Computed values

Q: What does LDA give for Vac$_{Ge}$ (q = 0) (3-fold site) in Ge$_2$SbSe$_3$ (#2) (36-atom supercell, referenced to the pure elements) (remark: doubtful: it includes the strain energy of another functional's geometry)?
A: The ΔE$_f$ is 1.2 eV.